{"formula": "CaPbSn2O6", "sg": "P4/mmm", "case": "at 10 GPa", "xc": "GGA-PBEsol", "lattice constant a [Å]": 3.974, "lattice constant c [Å]": 7.950, "density [g/cm³]": 7.681, "mean distance to the nearest neighbour [Å]": 2.144, "shortest distance from Ca to its first shell of neighbours [Å]": 2.758, "longest distance from Ca to its first shell of neighbours [Å]": 2.810}